| Compound | Space group | Theory | Result |
|---|---|---|---|
| copper bismuth oxide | I4cm | r²SCAN | density of states effective mass for electrons 9.5 m0; effective density of states for electrons at T = 300 K 7.3e+20 cm^-3; energy of the next same-spin conduction band above the lowest conduction band 0.80 eV; effective mass of holes 2.3 m0; density-of-states mass m$_d$* for holes 8.4 m0; valence-band effective DOS at 300 K 6.1e+20 cm^-3 |
| barium uranium oxide Ba$_2$UO$_4$ | Pbam | r2SCAN+U | density of states effective mass for electrons 0.74 m0; effective density of states for electrons at T = 300 K 1.6e+19 cm^-3; energy of the next same-spin conduction band above the lowest conduction band 0.26 eV; effective mass of holes 8.9 m0; density-of-states mass m$_d$* for holes 9.4 m0; valence-band effective DOS at 300 K 7.2e+20 cm^-3 |
| SiOF2 | P21 | r2SCAN+rVV10 | density of states effective mass for electrons 0.58 m0; effective density of states for electrons at T = 300 K 1.1e+19 cm^-3; energy difference between the first and second conduction bands 2.14 eV; effective mass of holes 20 m0; density-of-states mass m$_d$* for holes 22 m0; valence-band effective DOS at 300 K 2.6e+21 cm^-3 |
| chromium tin fluoride CrSn$_2$F$_6$ | C2/c | r2SCAN+U+rVV10 | density of states effective mass for electrons 3.3 m0; effective density of states for electrons at T = 300 K 1.5e+20 cm^-3; energy of the next same-spin conduction band above the lowest conduction band 0.00 eV; energy distance to the bottom of the conduction band of opposite spin 0.39 eV; effective mass of holes 12 m0; density-of-states mass m$_d$* for holes 11 m0 |
| zinc chloride ZnCl$_6$ | P$\bar{1}$ | r2SCAN+rVV10 | density of states effective mass for electrons 2.6 m0; effective density of states for electrons at T = 300 K 1.1e+20 cm^-3; energy difference between the first and second conduction bands 0.48 eV; effective mass of holes 1.9 m0; density-of-states mass m$_d$* for holes 4.8 m0; valence-band effective DOS at 300 K 2.6e+20 cm^-3 |
| potassium indium iodide KIn$_2$I$_3$ | I4/mmm | r2SCAN+rVV10 | density of states effective mass for electrons 1.0 m0; effective density of states for electrons at T = 300 K 2.6e+19 cm^-3; energy difference between the first and second conduction bands 0.10 eV; effective mass of holes 0.39 m0; density-of-states mass m$_d$* for holes 1.3 m0; valence-band effective DOS at 300 K 3.7e+19 cm^-3 |
| FrClO$_4$ | P4$_2$/nmc | r²SCAN | density of states effective mass for electrons 0.51 m0; effective density of states for electrons at T = 300 K 9.1e+18 cm^-3; energy difference between the first and second conduction bands 1.45 eV; effective mass of holes 12 m0; density-of-states mass m$_d$* for holes 23 m0; valence-band effective DOS at 300 K 2.8e+21 cm^-3 |
| C$_7$H$_5$BrO$_2$ | P2$_1$/c | r2SCAN+rVV10 | density of states effective mass for electrons 9.3 m0; effective density of states for electrons at T = 300 K 7.1e+20 cm^-3; energy difference between the first and second conduction bands 0.00 eV; effective mass of holes 7.2 m0; density-of-states mass m$_d$* for holes 8.5 m0; valence-band effective DOS at 300 K 6.3e+20 cm^-3 |